Calculations on the Ti2MoGe2Si4 (001) surface in C222 (19.6 Å thick film) with mBEEF yield a workfunction of 3.9 eV.
With HISS, we obtain for a (100) film of BaAgCuSb2 (about 7 Å thick (on the ordered crystal's own axes), with Co for the outermost Cu) a density of states within about 0.2 eV of the Fermi energy of 0.323 states/eV per atom, a spin polarization near the Fermi level of 5.01 % and a largest atomic spin magnetic moment of 2.042 Bohr magnetons.
Calculations on TaRu3Ni3Al5 in P4mm with BEEF-vdW yield a density of states within about 0.4 eV of the Fermi energy of 0.527 states/eV per atom.
With r²SCAN, we obtain for the Ba2NiP (11-20) surface in R3m (6.1 Å thick film) a calculated Eg of 0.0 eV.
Calculations on Pt substituting for Ti in Ti2Ag in I4/mmm (1 in 18) with HISS yield a density of states within about 0.4 eV of the Fermi energy of 0.475 states/eV per atom.
With PET-OMat-S (machine-learned potential), we obtain for Hf2Pt8AlNi5 in C2/m (close pair) (remark: doubtful: the cells may differ in a second way, such as a distortion that only some of them made, so their differences needn't come from the stated change) a binding energy Eb of the defect pair (negative for attraction) of 0.077 eV.
With GGA-PBEsol, we obtain for Pd5CuIn2 in Pbam a density of states within about 0.4 eV of the Fermi energy of 0.434 states/eV per atom.
With HSE, we obtain for Bi7Sb in R3m a calculated Eg of 0.0 eV.
With r²SCAN+D3(BJ), we obtain for the (100) surface of RbNa2TaSe4 in I-42m (11.3 Å film) a calculated Eg of 2.3 eV.
Calculations on MnFe2Cd in P4/mmm with GGA-PBEsol yield a density of states within about 0.4 eV of the Fermi energy of 1.034 states/eV per atom, a spin polarization near the Fermi level of -36.21 % and a largest atomic spin magnetic moment of 3.214 Bohr magnetons.
Calculations on a neutral I vacancy in RbKBrI in P4/mmm (32-atom cell) with AM05 yield a cell spin magnetic moment of 1 Bohr magnetons and a largest atomic spin magnetic moment of 0.131 Bohr magnetons.
With MACE-MPA-0 (machine-learned potential), we obtain for germanium replacing oxygen (4-fold site) in perovskite YGaO3 in Pnma (1-in-24 replacement) a ΔE_sub of 8.7 eV.
Calculations on the Ta4C2N (11-20) surface in R-3m (4.7 Å thick film) with BEEF-vdW (remark: doubtful: it includes the strain energy of another functional's geometry) yield a specific surface energy of 3.1 J m-2.
Calculations on a neutral hafnium vacancy in Hf6C in P-31m (supercell size: 28 atoms, chemical potential limit: C-rich) with GGA-PBEsol yield a defect formation enthalpy ΔHf of 3.4 eV.
Calculations on a neutral carbon interstitial defect in Ca6NbO8 in I4/mmm (30 atoms per supercell, pure elements as reference) with GGA-PBEsol yield a defect formation enthalpy ΔHf of 1.4 eV.
Calculations on Sr3Lu4O9 in R3 with MACE-MPA-0 (machine-learned potential) yield a bulk modulus K of 118 GPa.